Calculated properties

crystal, symmetry, system, theory, specific surface energy [J/m^2]
AgCu2GaS4, "Pmn21, No. 31", "(110) surface plane, 9.7 Å film", GGA-PBEsol, 0.37
Co3Cu2Al2, "R3m, No. 160", "(11-20) surface plane, 6.5 Å film", MACE-MPA-0 (machine-learned potential), 1.51
TaRuAu, "I4mm, No. 107", "(110) surface plane, 11.7 Å film", PET-OMAD-S (machine-learned potential), 1.93
CoPdSn2, "P-3m1, No. 164", "(10-10) surface plane, 6.8 Å film", GGA-PBEsol, 1.25